## GaAlN2 (space group Cm)
MACE-MPA-0 (machine-learned potential) results
cell volume per atom: 11.2 Å³ per atom